Computed values

tetragonal ZrO2 (P42/nmc), epitaxially strained to the (111) plane of the polar phase at +2% biaxial strain, in its own lowest-energy orientation by r2SCAN+rVV10 -> CN_eff(Zr) 6.3, mean Zr bond length 2.149 Å, CN_eff(O) 3.2, mean O bond length 2.148 Å